Calculated properties

crystal	method	calculated E$_{g}$ (direct) [eV]
alpha-NaFeO2-type HfSrN$_{2}$	GW (G0W0@r2SCAN)	1.555